First-principles data

- low-density non-crystalline InGaZnO4 (mass density 4.75 g/cm³), O atom (neighbours Ga at 2.03 Å (which has 5 O), In at 2.09 Å (5 O), In at 2.16 Å (4 O), Zn at 2.21 Å (4 O)), defect-free, melt-quenched sample 1, broadened by 1 eV, energy scale aligned to the experimental peak of ZnO: r²SCAN with a full core hole (remark: such values missed their lab check; a learned potential made the glass) oxygen K-edge XAS onset (0.25 Mb cross-section threshold) 531.84 eV, centre of gravity of the oxygen K-edge X-ray absorption spectrum over 528–548 eV 538.34 eV, O K-edge NEXAFS peak position (1st of 4) 533.6 eV, energy of the 2nd of 4 peaks in the O K-edge XANES 536.3 eV, O K-edge XAS peak energy E_peak (3rd of 4) 538.0 eV, O K-edge XAS peak position (4th of 4 peaks) 545.8 eV